Computed values

HSE run on KNa2N9 [C2/m] finished: orientationally averaged effective hole mass (harmonic average) = 2.196 m_e